Calculated properties

β-Sn3N4 by r2SCAN → electron effective mass m* 0.11 m_e